First-principles data

formula & functional & remark & atomic adsorption energy with respect to the isolated atom, once incorporated into or reconstructing the surface [eV] \\
\hline
isolated Ti adatom at the B-type step (triangular microfacet) on Pt(111) & PBEsol & the same calculation in r2SCAN+rVV10 missed its lab check on metal adatoms; one such structure, met by chance & -8.195 \\
a single W adatom on Pd(100) & PBEsol & the same calculation in r2SCAN+rVV10 missed its lab check on metal adatoms; one such structure, met by chance & -9.426 \\